Formula & Case & Functional & Remark & Result \\
\hline
gas-phase reaction BH2(iPr) → BH + C3H8 & - & CCSD(T)//PBE0-D3(BJ) & not checked against measurements & reaction enthalpy at 298 K 329.3 kJ/mol \\
gas-phase formation of Ti(SiH3)Br3 and SiH3Br from TiBr4 and Si2H6 by silylation & - & PW6B95-D3(BJ)//ωB97X-D3(BJ) & not checked against measurements & reaction enthalpy at 298 K 73.0 kJ/mol \\
gas-phase ligand exchange Ir(acac)(CO)2 + SiH(CH3)3 → IrH(CO)2 + Si(CH3)3(OC(CH3)(CHC(CH3)(O))) & acac: acetylacetonate & ωB97M-V//ωB97X-D3(BJ) & not checked against measurements & reaction enthalpy at 298 K 130.0 kJ/mol; Gibbs energy of reaction at 100 °C and 1 bar 112.5 kJ/mol; Gibbs energy of reaction at 200 °C and 1 bar 108.2 kJ/mol; Gibbs energy of reaction at 300 °C and 1 bar 103.9 kJ/mol; Gibbs energy of reaction at 400 °C and 1 bar 99.6 kJ/mol \\
gas-phase reaction WOI2 → WOI + I & - & rev-vdW-DF2//PBE0-D3(BJ) & not checked against measurements & reaction enthalpy at 298 K 327.6 kJ/mol \\
gas-phase reaction Mo(O)HCl2 → MoOCl + HCl & - & ωB97M-V//PBE0-D3(BJ) & not checked against measurements & reaction enthalpy at 298 K 240.0 kJ/mol; Gibbs energy of reaction at 298 K and 1 bar 197 kJ/mol; Gibbs energy of reaction at 500 K and 1 bar 167 kJ/mol; Gibbs energy of reaction at 700 K and 1 bar 138 kJ/mol \\
RuCl3 + SiCl4 abstraction channel of the gas-phase RuCl4 + SiCl3 reaction & - & ωB97M-V//ωB97X-D3(BJ) & this method missed its lab check on transition metals' reaction enthalpies; a ground state's spin is unsure & reaction enthalpy at 298 K -234.3 kJ/mol; Gibbs energy of reaction at 100 °C and 1 bar -235.4 kJ/mol; Gibbs energy of reaction at 200 °C and 1 bar -236.0 kJ/mol; Gibbs energy of reaction at 300 °C and 1 bar -236.7 kJ/mol; Gibbs energy of reaction at 400 °C and 1 bar -237.3 kJ/mol \\
vapor-phase abstraction reaction of SiH3CH3 with bromine atoms producing SiH2CH3 and HBr & - & CCSD(T)//ωB97X-D3(BJ) & - & reaction enthalpy at 298 K 22.5 kJ/mol \\
gas-phase reaction Co(tmeda)Cl2 + Si2H6 → CoH(tmeda)Cl + SiH3SiH2Cl & tmeda: tetramethylethylenediamine & r2SCAN-D4//ωB97X-D3(BJ) & not checked against measurements & reaction enthalpy at 298 K 94.2 kJ/mol \\
the gas-phase reaction MoOF4 + B(OH)(OSiH3)2 → MoO(OB(OSiH3)2)F3 + HF & second reactant: a molecular model of boron's hydroxyl; surface modeled: silica & r2SCAN-D4//ωB97X-D3(BJ) & not checked against measurements; the new group bends back onto the metal, which a surface may not allow & reaction enthalpy at 298 K 12.8 kJ/mol \\
the gas-phase reaction IrF5 → IrF4 + F & - & PBE0-D3(BJ) & not checked against measurements & reaction enthalpy at 298 K 174.8 kJ/mol; reaction entropy at 298 K and 1 bar 119 J/(mol K) \\
gas-phase reaction BiH2(NH2) → BiH + NH3 & - & PBE0-D3(BJ) & not checked against measurements; spin-orbit coupling is treated only roughly & reaction enthalpy at 298 K -25.4 kJ/mol; reaction entropy at 298 K and 1 bar 112 J/(mol K) \\
gas-phase reaction P(OiPr)3 + H2O → P(OH)(OiPr)2 + iPrOH & - & r2SCAN-D4//PBE0-D3(BJ) & not checked against measurements & reaction enthalpy at 298 K 9.8 kJ/mol \\
homogeneous gas reaction in which RhCl3 and Al(CH3)3 swap ligands to yield Rh(CH3)Cl2 and Al(CH3)2Cl & - & PBE0-D3(BJ)//ωB97X-D3(BJ) & not checked against measurements; a ground state's spin is unsure & reaction enthalpy at 298 K -168.7 kJ/mol \\
gas-phase reaction Al(N(CH3)2)2(dmap) → Al(N(CH3)2)(dmap) + N(CH3)2 & dmap: 1-dimethylamino-2-propoxide & ωB97M(2)//PBE0-D3(BJ) & not checked against measurements & reaction enthalpy at 298 K 400.3 kJ/mol \\
gas-phase reaction Ru(cymene)(chd) → Ru(chd) + cymene & chd: 1,3-cyclohexadiene, cymene: p-cymene & optB88-vdW//PBE0-D3(BJ) & not checked against measurements & reaction enthalpy at 298 K 304.6 kJ/mol \\
gas-phase reaction Co(iPr-dad)2 → Co(CH3CH(CH3)NCHCHNCHCH3)(iPr-dad) + CH3 & iPr-dad: 1,4-diisopropyl-1,4-diazabutadiene & r2SCAN-D4//PBE0-D3(BJ) & not checked against measurements & reaction enthalpy at 298 K 200.7 kJ/mol \\